According to DFT (PBE), Cd<sub>6</sub>S<sub>7</sub>Zn (space group I-4m2, No. 119) has a hole mass (harmonic mean over directions) of 0.336 m_e.
At the r2SCAN+rVV10 level, ordered HfSn<sub>0.5</sub>Ge<sub>0.5</sub>O<sub>4</sub> (space group Immm, No. 71) (-2.4% biaxial (001) strain at constant perpendicular cell length) shows a hole mass (harmonic mean over directions) of 1.609 m_e, an energy relative to the unstrained cell of 30.92 meV/atom and a mean in-plane stress, positive in tension of -18.44 GPa.
At the DFT (PBE) level, HfO<sub>6</sub>Si<sub>2</sub> (space group C222, No. 21) (under biaxial strain of -0.8% in the (100) plane) (remark: doubtful) shows a hole mass (harmonic mean over directions) of 2.316 m_e.
According to DFT (PBE), Ag<sub>5</sub>F<sub>13</sub>Ti<sub>2</sub> (space group C2/m, No. 12) (+1.5% biaxial (001) strain at constant perpendicular cell length) (remark: doubtful) has a hole mass (harmonic mean over directions) of 5.188 m_e.
At the rev-vdW-DF2 level, ordered GeS<sub>0.5</sub>Se<sub>0.25</sub>Te<sub>0.25</sub> (space group Pm, No. 6) (+3% biaxial (001) strain at constant perpendicular cell length) shows a hole mass (harmonic mean over directions) of 0.771 m_e, an energy relative to the unstrained cell of 10.68 meV/atom and a mean in-plane stress, positive in tension of 2.298 GPa.
At the DFT (PBEsol) level, HfO2 (space group Pca21) (+3% biaxial strain in the (001) plane) (remark: doubtful) shows a hole mass (harmonic mean over directions) of 1.994 m_e.
At the DFT (PBEsol) level, LaMg<sub>2</sub>O<sub>6</sub>Sb (space group R-3, No. 148) shows a hole mass (harmonic mean over directions) of 1.890 m_e.
At the DFT-LDA level, Mg3SeTe2 (space group P3m1) shows a hole mass (harmonic mean over directions) of 0.425 m_e, a shear modulus (Hill average) of 13.39 GPa, a Young's modulus (Hill average) of 36.29 GPa, an elastic constant C11 of 63.52 GPa and an elastic constant C12 of 32.80 GPa.
According to DFT (PBE), CaCdFP (space group P4/nmm, No. 129) (remark: doubtful) has a hole mass (harmonic mean over directions) of 0.412 m_e.
At the DFT (PBEsol) level, ordered Na<sub>0.4</sub>Li<sub>0.6</sub>F (space group I4/mmm, No. 139) (under biaxial strain of +1.5% in the (001) plane) (remark: doubtful) shows a hole mass (harmonic mean over directions) of 3.351 m_e.
At the DFT (PBE) level, CdCl<sub>5</sub>Cs<sub>3</sub> (space group I4/mcm, No. 140) (remark: doubtful) shows a hole mass (harmonic mean over directions) of 3.154 m_e.
At the DFT-LDA level, ordered W<sub>0.25</sub>Mo<sub>0.75</sub>Se<sub>3</sub> (space group Pm, No. 6) shows a hole mass (harmonic mean over directions) of 0.422 m_e.